Computed values

amorphous Y$_{0.8}$Si$_{0.2}$O$_{1.6}$ on a ML WS$_2$ substrate
functional: r2SCAN
remark: a learned potential made the glass; this method failed its lab check
dielectric film density: 4.620 g/cc
optical permittivity of the dielectric: 3.504

interface between Ni(001) and MgSiN$_2$(100)
functional: r²SCAN+rVV10
metal–substrate distance: 1.76 Å

ScB$_{12}$ deposited on AlP(110)
functional: r²SCAN with HSE06 band edges
remark: this method failed its lab check
Schottky barrier to the conduction band: 0.32 eV
Schottky barrier to the valence band: 1.94 eV

interface between Cr(110) and ZnO(10−10)
functional: r²SCAN+rVV10
metal–substrate distance: 1.20 Å

P63/mcm Hf5Ge3(10-10) on I4mm Pb2ZrTiO6(100) [perovskite (110)]
functional: r²SCAN+rVV10
shortest distance across the interface: 2.10 Å
interfacial dipole energy: 0.82 eV

amorphous Be$_{0.6}$Hf$_{0.4}$O$_{1.4}$ on a 4H-SiC substrate
functional: r²SCAN with hybrid band edges
remark: a learned potential made the glass; this method failed a lab check: barrier for electrons
conduction-band offset ΔE$_c$ (insulator relative to the semiconductor): 1.395 eV

tetragonal CoPt(100) on top of tetragonal NbP(103)
functional: r²SCAN+rVV10
work of separation: 3.32 J/m²
shortest distance across the interface: 2.18 Å
work function difference (film minus the substrate): -0.54 eV

PtTi on amorphous SiO2
functional: r²SCAN with HSE06 band edges
remark: a learned potential made the glass; doubtful
Schottky barrier to the valence band: 5.221 eV

Ca deposited on Si(001)
functional: r²SCAN with HSE06 band edges
Schottky barrier to the conduction band: 0.09 eV
Schottky barrier to the valence band: 1.02 eV
experiment: Ca on Si: Schottky barrier for electrons 0.4 eV (n-type Si, polycrystalline metal, I-V)

ZrSiSe/ML ZrSe$_3$ junction
functional: r²SCAN+rVV10 with HSE06 band edges
remark: this method failed a lab check: a barrier's change between two contacts, against spectra
Schottky barrier to the conduction band: 0.402 eV
Schottky barrier to the valence band: 0.822 eV

cubic ScPt$_3$(111) on top of hexagonal TaS$_2$(0001)
functional: r²SCAN+rVV10
work of separation: 2.21 J/m²
shortest distance across the interface: 2.37 Å
work function difference (film minus the substrate): -1.29 eV

amorphous La$_{0.8}$Si$_{0.2}$O$_{1.6}$ on a 4H-SiC substrate
functional: r²SCAN with hybrid band edges
remark: a learned potential made the glass
valence-band offset ΔE$_v$ (barrier for holes): 1.796 eV

ZrCu$_5$ deposited on GaN(0001)
functional: r2SCAN
γ$_{int}$: 0.35 J/m²

amorphous B$_{0.9}$Y$_{0.1}$O$_{1.5}$ on an InSb substrate
functional: dielectric-dependent PBE0
remark: a learned potential made the glass; this method failed its lab check
theoretical energy gap of the insulator: 9.209 eV

Ag(111)/ML α-In$_2$Se$_3$ (octahedral In down) junction
functional: r²SCAN+rVV10
unrelaxed work of separation W$_{sep}$: 0.911 J/m²
interlayer spacing at the contact: 2.469 Å
contact work function: 4.349 eV
vacuum-level shift ΔE$_{vac}$ upon sheet adsorption: -0.476 eV

AuIn$_2$ deposited on 6H-SiC(0001)
functional: r2SCAN
γ$_{int}$: 2.04 J/m²